Simulation summary

[PET-OMat-S (machine-learned potential)] Ca1 La1 Mg4 [No. 71]: bulk modulus B0 = 27 GPa
[PET-OMat-S (machine-learned potential)] Ca2 Co1 Ni2 [No. 12] (remark: not the ground state): bulk modulus B0 = 63 GPa
[PET-OMAD-S (machine-learned potential)] B3 N1 P2 [No. 156]: bulk modulus B0 = 198 GPa
[GGA-PBEsol] Ag1 Al1 Cu1 S4 Sc1 [No. 82]: bulk modulus B0 = 78 GPa
[MACE-MPA-0 (machine-learned potential)] Mo1 Pd6 Zn1 [No. 123]: bulk modulus B0 = 176 GPa
[PET-OMAD-S (machine-learned potential)] Ge2Sn3 [Imma]: bulk modulus B0 = 47 GPa
[GGA-PBEsol] TiPtSi [P-62m]: bulk modulus B0 = 205 GPa
[GGA-PBEsol] Mo3 Nb1 [No. 123]: bulk modulus B0 = 257 GPa
[GGA-PBEsol] Na1 Se1 Te1 Y1 [No. 160]: bulk modulus B0 = 37 GPa
[PET-OMAD-S (machine-learned potential)] Hf1 Si2 Ta2 Zr1 [No. 107]: bulk modulus B0 = 155 GPa
[MACE-MPA-0 (machine-learned potential)] Ga1 Si2 Y1 [No. 123]: bulk modulus B0 = 86 GPa
[GGA-PBEsol] Br4 K1 Na1 Tl2 [No. 10]: bulk modulus B0 = 19 GPa
[PET-OMat-S (machine-learned potential)] Bi1 Ni1 Y1 [No. 194]: bulk modulus B0 = 76 GPa
[r²SCAN] Mg2Sn3PbAs4 [Pm]: bulk modulus B0 = 44 GPa
[GGA-PBEsol] Pd1 Sb2 [No. 58]: bulk modulus B0 = 98 GPa
[GGA-PBEsol] ordered AlP₀.₅As₀.₅ [No. 12]: bulk modulus B0 = 72 GPa
[LDA] Bi1 Br6 K1 Na2 [No. 146]: bulk modulus B0 = 21 GPa
[r²SCAN] Mo1 Ta1 [No. 227]: bulk modulus B0 = 238 GPa
[HSE] W3B2 [P4/mbm]: bulk modulus B0 = 360 GPa
[PET-OMAD-S (machine-learned potential)] MgZnSe2 [I-42d]: bulk modulus B0 = 53 GPa
[GGA-PBEsol] Mg2 P2 Sr1 [No. 139]: bulk modulus B0 = 49 GPa
[MACE-MPA-0 (machine-learned potential)] Sr2Al3Ge [R-3m]: bulk modulus B0 = 47 GPa
[PET-OMAD-S (machine-learned potential)] Ge2 Hf1 W2 Zr1 [No. 107]: bulk modulus B0 = 171 GPa
[r²SCAN] Ta [No. 223]: bulk modulus B0 = 206 GPa [lab value: Ta (Im-3m): bulk modulus = 197 GPa (polycrystal, 293 K)]
[GGA-PBEsol] N1 P1 Zr2 [No. 123]: bulk modulus B0 = 182 GPa
[GGA-PBEsol] Nb1 Sb1 Ta2 [No. 40]: bulk modulus B0 = 197 GPa
[r²SCAN] As2 B3 Sb1 [No. 156]: bulk modulus B0 = 125 GPa
[GGA-PBEsol] V1 W3 [No. 123]: bulk modulus B0 = 295 GPa
[GGA-PBEsol] Al3 Pt2 Y1 [No. 191]: bulk modulus B0 = 141 GPa
[PET-OMAD-S (machine-learned potential)] H6 Li1 Na2 Rh1 [No. 225]: bulk modulus B0 = 41 GPa
[GGA-PBEsol] Mo1 Rh1 W6 [No. 65]: bulk modulus B0 = 310 GPa
[HSE] Al6 Sc1 Y2 [No. 191]: bulk modulus B0 = 81 GPa